First-principles data

cubic Y2O3 [Ia-3], vacancy of Y, on the Y site with 6 O neighbours at a mean 2.28 Å, net spin 1 μB at charge -2 and 0 μB at charge -3 | HSE (remark: one charge is never the lowest (negative U); the carrier changes its orbital on the way; the host also self-traps holes; such barriers missed their lab check, and real ones can be far lower) | Marcus barrier for hole capture in charge state -3: 0.04 eV
low-cristobalite SiO₂ (101) facet carrying trimethylsilyloxy groups at 2.4/nm² and OH at 2.4/nm², C atom (in a molecule with no bond to the surface; bonded to 3 H and N; one of 4 alike) of intact adsorbed Hf(NEtMe)4, coverage 0.61 per nm² | PBEsol ΔSCF on r2SCAN+rVV10 geometries (remark: its lab check passed, but had no case like this; one of several forms of this termination) | C 1s core-level binding energy (CLBE, from the surface's pre-adsorption vacuum level, aligned to one measured peak): 289.88 eV
α-aluminium oxide [R3̄c], Zn_Al–Zr_Al center, charge -1, spin 1/2, about C1 symmetry, nucleus: Zr with 6 O at 1.96 to 2.23 Å, part of the defect and with the most spin | HSE (remark: hardly checked against measurements for such a metal; the orbital term is left out, and may be large; the isotropic part lacks core polarization) | axial hyperfine parameter b of ⁹¹Zr (defined by A∥ = a + 2b): 26.9 MHz
first transition state in the aqueous cleavage of the Si-Si bond of SiH2(NH2)-SiH3 (a cluster model of silicon-rich nitride) by HF, 3 further explicit waters, etchant at 1 mol/L, associative path; at this point: Si-F forms | ωB97M-V/SMD//B3LYP-D4 | Wiberg index of the scissile Si–Si bond to the leaving group: 0.99 | net atomic charge of the silicon centre from intrinsic atomic orbitals: 0.77 e | leaving-silicon IAO charge: 0.41 e | Si-F Wiberg bond order (forming bond): 0.14
the gas-phase abstraction Hf(CH3O)4 + O → Hf(CH3O)3(HCHO) + OH | transition-state theory with Eckart tunneling on PBE0-D3(BJ)//ωB97X-D3(BJ) (remark: not checked against measurements; overstated, as the saddle lies below the reactants) | log10 k_HPL at 100 °C (k in cm³/molecule/s): -9.3 | log10 k_HPL at 200 °C (k in cm³/molecule/s): -9.3 | log10 k_HPL at 300 °C (k in cm³/molecule/s): -9.4 | log10 k_HPL at 400 °C (k in cm³/molecule/s): -9.5
amorphous MgSiO₃ network, reaction Si-O + HCl → Si-Cl + H-O of one molecule with one Si-O bond, lowest found in a search over such bonds | rev-vdW-DF2 on r2SCAN+rVV10 geometries (remark: the same calculation in r2SCAN+rVV10 missed its lab check on reaction energies; a learned potential made the glass; the search is unsure in glasses with a metal) | energy of reaction from the separated gas molecule and glass, negative when energetically favored: 0.46 eV
α-quartz germanium oxide [P3₁21], Al_Ge–Y_Ge center, charge 0 | r²SCAN | Bader partial charge q on one oxygen atom lying 0.9 Å from the defect center: -0.65 e | Bader partial charge q on one oxygen atom lying 1.2 Å from the defect center: -0.81 e | Bader partial charge q on one oxygen atom lying 2.2 Å from the defect center: -1.28 e | Bader partial charge q on one germanium atom lying 2.7 Å from the defect center: 2.49 e | Bader partial charge q on one oxygen atom lying 2.8 Å from the defect center: -1.31 e | Bader partial charge q on one oxygen atom lying 3.0 Å from the defect center: -1.27 e
MoCl₅(ads) on clean Cu(100), coverage 0.99 per nm², intact | r2SCAN+rVV10 | adsorbate net charge from Bader analysis: -1.25 e | work function change upon adsorption: 1.15 eV | absolute Hirshfeld spin moment of the adsorbate: 2.67 Bohr magnetons
gallia (Ga₂O₃) [R3̄c], corundum-type structure, in shear on (0001) along [2-1-10], other stresses relaxed | r²SCAN | minimum phonon frequency over q-points commensurate with a small supercell at a shear strain of 14% (excluding acoustic modes at Γ, imaginary given as negative): 2.45 THz
LiF(100) slab, ligand transfer F* + B(NMe2)3 → NMe2* + BF(NMe2)2, which hands NMe2 to a top Li atom (originally bonded to 5 F), 1.18 nm² cell | RPBE//r2SCAN+rVV10 (remark: r2SCAN+rVV10 missed its lab check on barriers; a lower path may exist; a surface atom is also pulled from its site; the saddle may be that of another motion) | E(TS) − E(adsorbed state): 2.94 eV | energy of the transition state relative to the isolated reactants: 3.35 eV | E_a,rev (from the adsorbed products): 0.29 eV
clean Ge(111)-2×2 with adatoms, neutral Te atom on Ge's site, 1.66 nm² cell | rev-vdW-DF2//r2SCAN+rVV10 (remark: r2SCAN+rVV10 missed its lab check; includes a rearrangement of the surface) | segregation energy from the sixth atomic layer to an adatom site, negative if favourable: -2.14 eV | segregation energy L6 → L1 (under adatom), negative = favourable: -1.81 eV | segregation energy L6 → L1 (3-fold), negative = favourable: -1.86 eV | segregation energy from the 6th to the 2nd atomic layer, negative if favorable: -1.23 eV | segregation energy, 6th atomic layer → 3rd atomic layer (negative = favourable): -0.70 eV
dissociation of adsorbed CH₂CHCH₂ into adsorbed CH₂CHCH and adsorbed H on Ni-terminated δ-Ni₂Si(100), axes ordered b < a < c, at a SiCl precoverage of 5.7 nm⁻², 1.05 nm² cell | rev-vdW-DF2 (remark: the layer rearranges into a higher form than its reference, and a lower one may exist) | d(C–H) at the transition state for the bond being cleaved: 1.87 Å | magnitude of the imaginary vibrational wavenumber at the saddle point, slab kept rigid: 657 1/cm | q_Bader(ads) at the TS: -0.24 e | E_ZPE(TS) − E_ZPE(IS): -0.15 eV
additional indium atom in the amorphous LaAlO₃ matrix, charge +3, mean over cells | DD-PBE0 on r2SCAN geometries (remark: not checked against measurements; a learned potential made the glass; a lower path may be missing) | ΔE‡ for 10 Å migration from the lowest-energy site: 3.44 eV
*CH₂ + *O → *CH + *OH on Rh(100) | rev-vdW-DF2 (remark: not checked against measurements) | reaction energy at infinite separation of the adsorbed species: -0.80 eV
ordered In₀.₂₅Al₀.₇₅P [P4̄3m], C_In center, an ordered alloy | r2SCAN with HSE06 band edges (remark: a charge may not be stable; this method missed its lab check on levels) | zero-phonon line (ZPL) for hole capture at q = 0: 1.59 eV | d_FC (hole capture, initial charge state 0): 0.69 eV | avg. phonon energy (h⁺ capture at q = 0): 22 meV | Huang–Rhys factor (lower bound) for hole capture in the 0 charge state: 31.1 | classical barrier ΔE_b for non-radiative hole capture in the 0 charge state: 0.29 eV | spectral width of the emission at T = 300 K (h⁺ capture, initial q = 0): 0.46 eV
the reaction Al(CH3)2Cl* → Al(CH3)Cl* + CH3* on Al/Ni-terminated NiAl(110) precovered with 3.0 (EtCp) per nm², 1.64 nm² cell | r2SCAN+rVV10//rev-vdW-DF2 (remark: the same calculation in rev-vdW-DF2 missed its lab check on clean surfaces' barriers; it may split as it lands) | activation barrier relative to the adsorbed reactant: 1.72 eV
GaN(0001)–Al₂O₃ interface structure, N atom (bonded to 4 Ga at 1.88 to 2.10 Å; 2.5 Å from the defect's centre; 3.6 Å into the GaN from the interface at the Ga face (0001) of GaN) at a Ga vacancy (charge -3; 6.1 Å into the GaN from the interface at the Ga face (0001) of GaN) in a stack | PBEsol ΔSCF on HSE06 geometries (remark: atoms' shifts narrowly missed their lab check; one small model of the interface; the glass has partly ordered) | contribution of final-state effects to the nitrogen 1s XPS peak shift from the mean position inside the GaN without the defect: 0.12 eV
uncovered (0001) face of ruthenium, surface Ru atom (bonded to 9 Ru, and to O and C of the adsorbate; level with the adsorbate-free surface's top heavy atom; one of 4 alike) beside intact adsorbed dicobalt hexacarbonyl tert-butylacetylene, coverage 0.63 per nm² | r2SCAN+rVV10 (remark: partly dissociated, with a bond stretched by over 18%) | smallest bond length d(Ru–Ru): 2.56 Å | length of the longest ruthenium–ruthenium bond: 2.77 Å | Ru(surface)-O(adsorbate) bond distance: 2.15 Å | Ru(surface)-C(adsorbate) bond distance: 2.16 Å
an N vacancy with added O near the interface of SiO2 on the polar faces of GaN, 5.9 Å into the GaN from interface 2, the N face, (000-1), of GaN against SiO2 | r²SCAN (remark: one site in one model; not checked against measurements) | dissociation energy for release of a free O atom, defect charge q = +1 in both initial and final states: 8.20 eV | energy gain upon attaching an isolated oxygen atom with the electron chemical potential at the VBM of GaN: 8.20 eV | O removal energy referenced to the free atom at E_F = (E_c + E_v)/2 of GaN (positive if bound): 8.20 eV | binding energy relative to an isolated O atom with the Fermi level at the conduction band minimum of GaN (positive = bound): 8.20 eV
amorphous In-Zn mixed oxide with a molar In-to-Zn ratio of 1:1, O atom (bonded to 1 In and 3 Zn; 3.91 Å from the defect) at an O vacancy holding two H (charge +2; as one H on metal and a hydroxyl; the missing O was bonded to 3 In and 1 Zn; nearest metals Zn at 1.8 Å, In at 2.2 Å, In at 2.3 Å, In at 2.8 Å and In at 3.0 Å) | r²SCAN (remark: not checked against measurements; a learned potential made the glass; without the cell's charged background, about 0.2 eV higher per unit of positive charge; with the core hole its sign may differ) | O 1s binding energy shift in the initial-state approximation, relative to the O mean in the pristine film: 0.15 eV | initial-state oxygen 1s core-electron binding energy minus that of the same atom without the defect: 0.05 eV
polar orthorhombic (Pca21) ZrO2 with Sc on 12.5% of the cation sites and compensating vacancies on 3.12% of the O sites, (001) film at +2% biaxial strain, one quasi-random Zr28Sc4O62 cell | r²SCAN (remark: not checked against measurements; the polar phase is strongly distorted) | calculated E_gap (counting any defect levels): 4.07 eV
clean Ta(110) single-crystal surface, ordered monolayer of the phosphonic acid C8H19O3P (R-PO(OH)2 → RPO3* + H2, R = octyl), 5.21 molecules per nm², 2 per cell | optB88-vdW on rev-vdW-DF2 geometries (remark: this kind of calculation missed its lab check; such changes were mostly too negative; noisy by about 0.05 eV) | overlayer-induced change in work function ΔW: -2.92 eV
cristobalite-like germanium(IV) selenide [I4̄2d], Auᵢ center | HSE (remark: a lower state may be missing; this method missed its lab check on levels) | zero-phonon line (ZPL) for hole capture at q = 0: 2.08 eV | d_FC (hole capture, initial charge state 0): 0.80 eV | avg. phonon energy (h⁺ capture at q = 0): 18 meV | Huang–Rhys factor (lower bound) for hole capture in the 0 charge state: 44.8 | classical barrier ΔE_b for non-radiative hole capture in the 0 charge state: 0.51 eV | photoluminescence peak energy for radiative recombination of a valence-band hole with the defect in charge state 0: 1.28 eV
rutile SnO2 [P42/mnm], In on Sn's site next to Nb on Sn's site, charge +1, spin 1/2, about Cs symmetry, nucleus: Sn with 6 O at 2.01 to 2.18 Å, 2.18 Å from the atom with the most spin | DD-PBE0 on HSE06 geometries | ∫(ρ↑ − ρ↓) dV over the atom's Voronoi cell: -0.006 electrons
GaN(101̄0) with one NH₂ on each top Ga and one H on each top N, with adsorbed CF₂, coverage 1.01 per nm², intact | r2SCAN+rVV10 (remark: not checked against measurements; at best metastable, as a reacted form is lower in r2SCAN+rVV10) | adsorption energy E_ads (negative = exothermic): -1.22 eV
elementary step AlH(CH₃)Cl* → AlH(CH₃)* + Cl* on the Al/Cu-terminated η2-CuAl(001) surface, with cell axes ordered b < c < a | rev-vdW-DF2 (remark: this method puts whole depositions too far uphill) | reaction energy at infinite separation of the adsorbed species: 0.05 eV
gaseous MoO2Cl2, name: dichlorodioxomolybdenum | binary-encounter-Bethe (BEB) theory on G0W0 levels//ωB97X-D3(BJ) (remark: not checked against measurements) | total electron-impact ionization cross section at 15 eV: 1.03 Å² | total electron-impact ionization cross section at 20 eV: 4.07 Å² | total electron-impact ionization cross section at 30 eV: 8.30 Å² | total electron-impact ionization cross section at 50 eV: 12.1 Å² | total electron-impact ionization cross section at 70 eV: 13.1 Å² | total electron-impact ionization cross section at 100 eV: 13.1 Å²
NbC [Fm-3m], interstitial B, most stable site, B next to 3 C and 1 Nb | r²SCAN | B LVM energy (lowest of 3 modes, fixed host): 82 meV | B vibrational energy ħω (middle of three modes, frozen host lattice): 82 meV | ħω_max of the three B modes (fixed host): 93 meV
Ta5N6 [P63/mcm], Sb on Ta's site, the lowest of the inequivalent sites | r²SCAN (remark: not checked against measurements; the ideal crystal is unstable in this method) | Sb impurity formation energy, referenced to bulk Sb and bulk Ta: 6.02 eV
amorphous Si₃N₄ with F and NH surface densities of 4.3 and 4.3 nm⁻², respectively, etch step (*N)2SiF2 + F2(g) → (*N)SiF3 + *NF (F2 breaking the Si-N back bond; once the site has reacted with 1 HF), at the Si that starts bonded to F at 1.58, F at 1.58, N at 1.72 and N at 1.74 Å, whose 1.74 Å bond breaks, 1.16 nm² cell | r2SCAN+rVV10 (remark: one patch of a glass that a learned potential made; one site of one small amorphous model; the surface is metastable, as it has a lower form) | slab HOMO energy vs. vacuum before the reaction step: -6.28 eV | vacuum-referenced lowest unoccupied eigenvalue of the slab prior to the step: -2.10 eV
Y on Hf's site in amorphous Hf41Si11N48, mean over sites | r²SCAN (remark: a learned potential made the glass) | Bader charge on the Y atom: 1.86 e | V_B(Y): 13.3 Å^3 | μ(Y): 0 Bohr magnetons | distance from Y to its nearest neighbor: 2.25 Å
amorphous In-Ga oxide (In:Ga = 2:1), In atom (with a share of the trapped electrons; neighbours O at 2.18, 2.18, 2.18 and 2.21 Å; nearest metal In at 2.82 Å; 1.88 Å from the defect) at an O vacancy with one H 2.6 Å away (charge -1; as H on metal; the missing O was bonded to 2 In and 1 Ga; the metals nearest to the vacant site are In at 1.4 Å, In at 1.9 Å, Ga at 2.2 Å, In at 3.4 Å and In at 3.4 Å) | HSE06 ΔSCF on r2SCAN geometries (remark: not checked against measurements; a learned potential made the glass; metals trap two of the electrons, and in HSE06 such forms are almost never as stable as charge +1; without the cell's charged background, about 0.2 eV higher per unit of positive charge) | In 3d core-level binding energy shift relative to the In average in the defect-free film: -0.25 eV